{"compound": "niobium triselenide (NbSe3)", "space_group": "P21/m", "system": "at 300 kelvin", "method": "r²SCAN+rVV10", "remark": "metallic, and in good metals electrons carry most of the heat; the lattice part leaves out scattering by electrons, so may be too high", "κ_e at 300 K (Wiedemann–Franz, PBEsol) [W m⁻¹ K⁻¹]": 2.9, "phonon thermal conductivity [W m⁻¹ K⁻¹]": 4.1, "isotopically pure lattice thermal conductivity [W m⁻¹ K⁻¹]": 4.1, "lattice thermal conductivity κ_L for 100 nm grains [W m⁻¹ K⁻¹]": 2.5, "lattice component of thermal diffusivity [mm²/s]": 2.3, "C_V per unit volume [MJ/(m³ K)]": 1.79, "heat-capacity-weighted anharmonic phonon linewidth as a percentage of frequency": 1.2}
{"compound": "Ti3GaC2", "space_group": "P63/mmc", "system": "at 300 K", "method": "r²SCAN", "remark": "metallic, and in good metals electrons carry most of the heat; the lattice part leaves out scattering by electrons, so may be too high", "electronic thermal conductivity κ_e at 300 K estimated using the Wiedemann-Franz law [W m⁻¹ K⁻¹]": 38, "phonon thermal conductivity [W m⁻¹ K⁻¹]": 17, "isotopically pure lattice thermal conductivity [W m⁻¹ K⁻¹]": 17, "lattice thermal conductivity κ_L for 100 nm grains [W m⁻¹ K⁻¹]": 10, "lattice component of thermal diffusivity [mm²/s]": 6.6, "C_V per unit volume [MJ/(m³ K)]": 2.51, "heat-capacity-weighted anharmonic phonon linewidth as a percentage of frequency": 0.76}